First-principles data

HfMo2N3 (P-3m1, trigonal), lattice fixed to that of HfTa2N3
functional: DFT (PBEsol)
average DOS within approximately ±0.2 eV of the Fermi level: 0.563 states/eV per atom

BaCo2Bi2O (P4/mmm, tetragonal)
functional: DFT (PBEsol)
average DOS within approximately ±0.2 eV of the Fermi level: 1.041 states/eV per atom
spin polarisation of the electronic states near the Fermi level: -29.92 %
highest spin magnetic moment among all atomic sites: 1.224 μB

VTi3Si4 (Pm, monoclinic), lattice fixed to that of HfTi3Si4
functional: DFT (PBEsol)
average DOS within approximately ±0.2 eV of the Fermi level: 0.595 states/eV per atom

RuPtPdNi (Pmmm), +4.5% shear strain between [001] and [010]
functional: DFT (PBEsol)
average DOS within approximately ±0.2 eV of the Fermi level: 1.520 states/eV per atom
strain energy per atom: 11.96 meV per atom
shear component of the stress tensor: 6.441 GPa

HfTiN2 (P-6m2, hexagonal), [1-100] axis strained uniaxially by +1%
functional: PW91
average DOS within approximately ±0.2 eV of the Fermi level: 0.267 states/eV per atom

VSSe (P3m1, trigonal), lattice fixed to that of SnSSe
functional: PBE+D3(BJ)
average DOS within approximately ±0.2 eV of the Fermi level: 1.173 states/eV per atom
spin polarisation of the electronic states near the Fermi level: 86.05 %
highest spin magnetic moment among all atomic sites: 1.333 μB

Sr2NbSnO6 (P4/mmm, tetragonal)
functional: DFT (r2SCAN)
average DOS within approximately ±0.2 eV of the Fermi level: 0.338 states/eV per atom

B1 YTe
functional: PBEsol+SOC
average DOS within approximately ±0.2 eV of the Fermi level: 0.583 states/eV per atom
average v_F: 7.720 10⁵ m/s

ScGe2GaTe5 (P3m1, trigonal), +1% (0001) biaxial strain
functional: DFT (r2SCAN)
average DOS within approximately ±0.2 eV of the Fermi level: 0.387 states/eV per atom

Mo2CSi (R-3m, rhombohedral)
functional: revTPSS
average DOS within approximately ±0.2 eV of the Fermi level: 0.772 states/eV per atom
average v_F: 3.924 10⁵ m/s

TaWN2 (P4/mmm, tetragonal)
functional: revTPSS
average DOS within approximately ±0.2 eV of the Fermi level: 0.527 states/eV per atom

AgLi5AlSn (R3m), -1.6% uniaxial strain along [0001]
functional: DFT (PBEsol)
average DOS within approximately ±0.2 eV of the Fermi level: 0.322 states/eV per atom
strain energy per atom: 1.411 meV per atom
σ_uniaxial (tensile > 0): -1.552 GPa